Simulation summary

formula & symmetry & case & method & remark & result \\
\hline
PdGeTe & Pmn2_1 & - & WC & - & computed bandgap 0.0 eV \\
Cu2AgMg & I4/mmm & - & MACE-MPA-0 (machine-learned potential) & - & volume per atom 15 Å^3/atom \\
TiSe & P-6m2 & - & PBEsol & - & density of states within about 0.2 eV of the Fermi energy 0.215 states/eV per atom; average vF 2.210 10⁵ m/s; shear modulus (VRH average) 90.42 GPa; isotropic Young's modulus in the Voigt–Reuss–Hill (VRH) scheme 220.0 GPa; C11 199.6 GPa; C12 70.85 GPa \\
InPtMg & F-43m & - & PET-OMat-S (machine-learned potential) & - & polycrystalline longitudinal elastic wave velocity vl 3.468 km/s; transverse acoustic velocity vT in polycrystalline form 1.393 km/s; θD^el 168.4 K \\
CaGeIn4O8 & R3m & - & PBEsol & - & ΔEf -1.7 eV per atom \\
RhZrTi2 & P4/mmm & - & PBEsol & - & softest optical mode frequency at q = 0 (negative if unstable) 130.3 1/cm \\
Cu3PSe4 & P-43m & - & PBEsol & without LO-TO splitting & top zone-centre optical mode 308 1/cm \\
Pd3Mg2Ca & P4/mmm & - & MACE-MPA-0 (machine-learned potential) & without LO-TO splitting & top zone-centre optical mode 254 1/cm \\
Zn3MgS2Se2 & R3m & +0.5% uniaxial strain along [0001] & LDA & - & volume per atom 21 Å^3/atom \\
CsHBrI & Pm & - & HSE06 & - & computed minimum direct energy gap 4.937 eV \\
NiZrHfS4 & Cm & +2% biaxial strain in the (001) plane & PBEsol & - & volume per atom 19 Å^3/atom \\
Al2CuNiIr2Ti2 & P-4m2 & - & PBEsol & - & room-temperature resistivity 67 μΩ cm \\